Computed values

compound, symmetry, case, method, remark, "avg. phonon-defect scattering rate (ΔM only, f = 2 THz) [ns⁻¹]", "avg. phonon-defect scattering rate (ΔM only, f = 3 THz) [ns⁻¹]", "avg. phonon-defect scattering rate (ΔM only, f = 4 THz) [ns⁻¹]", "avg. phonon-defect scattering rate (ΔM only, f = 6 THz) [ns⁻¹]", "avg. phonon-defect scattering rate (ΔM only, f = 8 THz) [ns⁻¹]", "avg. phonon-defect scattering rate (ΔM only, f = 12 THz) [ns⁻¹]"
3C-SiC, F-43m, "Rh on C's site, charge +1, no free-carrier scattering, 1e20 defects/cm³", HSE06 (partly with r2SCAN force constants) + T-matrix and Boltzmann transport, "the same calculation in r2SCAN missed its lab check on dopants that give free carriers; from a small supercell, whose images affect the defect strongly", 0.86, 6.5, 42, 350, 91, 69